Simulation summary

Compound & Theory & Mean on site force constant (Al) [N/m] & Mean on site force constant (H) [N/m] \\
\hline
gamma-AlH3 & r2SCAN meta-GGA & 238 & 91 \\